Calculated properties

crystal; space group; case; method; remark; result; observed
clean (101̄0) surface of GaN; -; Al atom (bonded to 2 C and Cl, and to N of the surface) of intact adsorbed AlMe2Cl, coverage 1.01 per nm²; PBEsol ΔSCF on r²SCAN+rVV10 geometries; "its lab check passed, but had no case like this; its calibration, in a metal, may not carry over; at best metastable, as a reacted form is lower"; BE(Al 2p3/2) relative to E_vac of the surface prior to adsorption (single-line experimental calibration) 77.82 eV; -
gaseous Ga(NEtMe)3; -; name: tris(ethylmethylamido)gallium; G0W0@ωB97X-D3(BJ)//ωB97X-D3(BJ); not checked against measurements; "binding energy of occupied level 20, counted from the highest, with levels of like energy grouped 23.7 eV; binding energy of occupied level 21, counted from the highest, with levels of like energy grouped 25.2 eV; binding energy of occupied level 22, counted from the highest, with levels of like energy grouped 25.3 eV; binding energy of occupied level 23, counted from the highest, with levels of like energy grouped 27.3 eV"; -
GaAlSb₂; P4̄m2, #115; substitutional Te on the Sb site, an ordered alloy, in the growth that favours it most, with chemical potentials relative to the elements of -0.84 eV for Te and -0.41 eV for Sb; r²SCAN+rVV10 with HSE06 band edges; not checked against measurements; "formation energy (charge +1, Fermi level at VBM) -0.23 eV; midgap formation energy 0.32 eV"; -
Sn-O bond breaking in Sn(CH₃)₂(OH)-OSn(OH)₂CH₃ by aqueous OH⁻, as a cluster model of a tin-oxo resist; -; 3 further explicit waters, etchant at 1 mol/L, hydrolysis; PBE0-D3(BJ)/SMD//B3LYP-D4; "this method missed its lab check; the change with temperature is unreliable; rough, as its top isn't a saddle; the metal has fewer neighbors than in many solids, so may react far more easily than its film; the metal may hold too few waters; ωB97M-V's barriers on metals are below measured ones; forms with a further bridge, which can be much lower, were left out"; decadic logarithm of the Eyring–Polanyi rate per bond in s⁻¹ at 80 °C with etchant at 1 mol dm⁻³ 11.3; -
Ir(2 1 0) surface; Fm3̄m, #225; 15.5 Å slab, with a stepped cut in a cell of 4.71 × 7.19 Å at 77°; DFT-r2SCAN; -; E_vac − EF 5.15 eV; Ir (fcc, Fm-3m): work function = 5 eV (single crystal, (210) face, field emission)
amorphous Zn2SiO4; -; reaction Zn-O + CH3OH → Zn-OCH3 + H-O of one molecule with one Zn-O bond, at one 2.05 Å bond picked for a low transition state and for a low product, with the attacked Zn bonded to 4 O, and the leaving O to 1 Si and 2 Zn at angles of 121° and 122° to the bond, before the molecule comes; r²SCAN+rVV10; a learned potential made the glass; "QTAIM charge of the attacked Zn center 1.37 e; Bader charge q(O) of the leaving atom -1.47 e"; -
monoclinic HfO₂; -; substitutional Ba on the Hf site next to an interstitial H atom, net spin 1 μB at charge -2 and 0 μB at charge -3; HISS; "one charge is never the lowest (negative U); one vibration describes it poorly; the host also self-traps holes; such barriers missed their lab check, and real ones can be far lower"; Marcus barrier for hole capture in charge state -3 0.15 eV; -
clean Si(111)-2×2, adatom reconstruction; -; "reaction Si3H8(g) → SiH(SiH3)2* + H* (dissociative adsorption; SiH(SiH3)2 goes to the Si adatom and H to the Si rest atom) at an adatom and the nearest rest atom (bare Si and bare Si), 1.54 nm² cell"; rev-vdW-DF2//r²SCAN+rVV10; not checked against measurements; "reactant Ead (negative for exothermic adsorption) -0.49 eV; E_rxn of the product vs. separated reactants -2.03 eV"; -